Simulation summary

* Cu1 Ge2 Ni2 Pd1 [P4mm]: r²SCAN average DOS within approximately ±0.2 eV of the Fermi level 0.478 states/eV per atom, orientationally averaged unscreened plasma frequency 4.799 eV, in-plane Drude plasma frequency 5.292 eV, ω_p ∥ c 3.615 eV, mean ρ_0 × λ over crystal directions 11.96 10⁻¹⁶ Ω m², ρλ perpendicular to the c-axis 10.32 10⁻¹⁶ Ω m²
* Ga3 La1 Sc2 [P4/mmm], -0.8% biaxial strain in the (001) plane: r2SCAN+D3(BJ)-ATM average DOS within approximately ±0.2 eV of the Fermi level 0.443 states/eV per atom, E(ε) − E(0) 0.868 meV per atom, average in-plane normal stress (+ tensile, − compressive) -0.877 GPa
* CrB-type YSi, +3% biaxial strain in the (100) plane: TPSS average DOS within approximately ±0.2 eV of the Fermi level 0.580 states/eV per atom, mean carrier speed at the Fermi energy 4.167 10⁵ m/s
* AgCu2SbTe4 [I-42m], +1.5% biaxial strain in the (110) plane: r2SCAN+D3(BJ) average DOS within approximately ±0.2 eV of the Fermi level 0.178 states/eV per atom, E(ε) − E(0) 3.494 meV per atom, average in-plane normal stress (+ tensile, − compressive) 1.280 GPa
* Al3 Cu4 Hf1 [P4/mmm]: MS-B86bl average DOS within approximately ±0.2 eV of the Fermi level 0.291 states/eV per atom
* Hf1 Mg1 Ni4 [F-43m]: rMS-RPBEl average DOS within approximately ±0.2 eV of the Fermi level 0.708 states/eV per atom
* Cu4 Er1 Zn1 [F-43m], on the lattice of ScCu4Zn: OFR2 average DOS within approximately ±0.2 eV of the Fermi level 0.807 states/eV per atom, electron spin polarization in an energy window around E_F -41.60 %, highest spin moment of any atom 2.685 Bohr magnetons
* Fe2 Pt1 [Fm-3m]: HSE average DOS within approximately ±0.2 eV of the Fermi level 0.348 states/eV per atom, electron spin polarization in an energy window around E_F -35.40 %, highest spin moment of any atom 3.711 Bohr magnetons
* Ag2 Cu1 In1 [Pmm2]: GGA-PBEsol average DOS within approximately ±0.2 eV of the Fermi level 0.289 states/eV per atom, mean carrier speed at the Fermi energy 11.27 10⁵ m/s, orientationally averaged unscreened plasma frequency 8.517 eV, mean ρ_0 × λ over crystal directions 8.619 10⁻¹⁶ Ω m²
* LaRu2SiAs [I4mm]: WC average DOS within approximately ±0.2 eV of the Fermi level 0.456 states/eV per atom
* Mo2 W1 Zr1 [Fm-3m]: GGA-PBEsol average DOS within approximately ±0.2 eV of the Fermi level 0.746 states/eV per atom, mean carrier speed at the Fermi energy 6.536 10⁵ m/s, Voigt–Reuss–Hill shear modulus 82.04 GPa, aggregate Young's modulus Y (VRH) 220.2 GPa, stiffness matrix element C11 389.9 GPa, stiffness matrix element C12 152.8 GPa
* Mo3 N5 Zr2 [P-6m2]: HSE average DOS within approximately ±0.2 eV of the Fermi level 0.369 states/eV per atom
* Bi1 Ca1 Mg1 [I4/mmm]: HSE average DOS within approximately ±0.2 eV of the Fermi level 0.178 states/eV per atom, Voigt–Reuss–Hill shear modulus 26.46 GPa, aggregate Young's modulus Y (VRH) 65.15 GPa, stiffness matrix element C11 74.81 GPa, stiffness matrix element C12 33.81 GPa, stiffness matrix element C13 15.90 GPa
* Nb1 Pt2 S3 Se3 [P3m1]: LDA average DOS within approximately ±0.2 eV of the Fermi level 0.292 states/eV per atom
* Mo1 Pt1 [Pmma]: AM05 average DOS within approximately ±0.2 eV of the Fermi level 0.734 states/eV per atom, mean carrier speed at the Fermi energy 3.735 10⁵ m/s
* ordered Ta0.5Nb2.5In [I4/mmm]: HSE average DOS within approximately ±0.2 eV of the Fermi level 0.436 states/eV per atom
* NiAs-type ScTe [P63/mmc], -2% biaxial strain in the (11-20) plane: HSE average DOS within approximately ±0.2 eV of the Fermi level 0.511 states/eV per atom, E(ε) − E(0) 7.828 meV per atom, average in-plane normal stress (+ tensile, − compressive) -2.544 GPa
* Al1 Ga2 Ir3 [P4/mmm], +1.5% biaxial strain in the (001) plane, other dimensions held: TM (remark: doubtful: the average over energy may be far from the value at the Fermi level itself, and can even change the other way) average DOS within approximately ±0.2 eV of the Fermi level 0.430 states/eV per atom
* C2 Hf2 V1 [R-3m]: r²SCAN average DOS within approximately ±0.2 eV of the Fermi level 0.629 states/eV per atom, orientationally averaged unscreened plasma frequency 3.947 eV, in-plane Drude plasma frequency 4.109 eV, ω_p ∥ c 3.601 eV, mean ρ_0 × λ over crystal directions 11.78 10⁻¹⁶ Ω m², ρλ perpendicular to the c-axis 10.28 10⁻¹⁶ Ω m²
* Cu1 Nb1 Se2 [P63mc]: LDA average DOS within approximately ±0.2 eV of the Fermi level 0.077 states/eV per atom
* Ge3 Pb2 [C2/m], on the lattice of Sn2Ge3: r²SCAN average DOS within approximately ±0.2 eV of the Fermi level 0.100 states/eV per atom
* Sn2 V5 Zr1 [P-4m2]: r2SCAN+SOC average DOS within approximately ±0.2 eV of the Fermi level 1.016 states/eV per atom
* Ag1 Ba1 In2 Zn1 [I4mm], on the lattice of BaMg2AgZn: HSE average DOS within approximately ±0.2 eV of the Fermi level 0.452 states/eV per atom
* Ag1 Ba1 La2 [P4mm]: HSE average DOS within approximately ±0.2 eV of the Fermi level 1.178 states/eV per atom, mean carrier speed at the Fermi energy 2.542 10⁵ m/s, Voigt–Reuss–Hill shear modulus 12.05 GPa, aggregate Young's modulus Y (VRH) 30.64 GPa, stiffness matrix element C11 41.14 GPa, stiffness matrix element C12 11.43 GPa